At the LAK on r²SCAN geometries level, an O atom (bonded to 3 In; 2.52 Å from the defect) at an O vacancy holding one H (charge -1; as H on metal; the missing O was bonded to 4 In; nearest metals In at 1.7 Å, In at 2.4 Å, In at 2.5 Å, In at 2.5 Å and Zn at 2.8 Å) in amorphous In-Zn oxide (In:Zn = 2:1) (remark: such values missed their lab check; a learned potential made the glass; it may ionize in a larger cell; metals trap two of the electrons, and in HSE06 such forms are almost never as stable as charge +1; includes a lasting rearrangement of the glass) shows a ¹⁷O quadrupolar coupling constant C_Q of 3.25 MHz. According to LAK on r²SCAN geometries, an O atom (bonded to 2 In and 2 Zn; 3.06 Å from the defect) at interstitial H (charge +1; as a hydroxyl; nearest metals Zn at 2.3 Å, Zn at 2.4 Å, In at 2.5 Å, In at 2.7 Å and Zn at 2.9 Å) in amorphous ternary oxide containing indium and zinc in a mole ratio of 1 to 5 (remark: such values missed their lab check; a learned potential made the glass) has a ¹⁷O quadrupolar coupling constant C_Q of 3.79 MHz.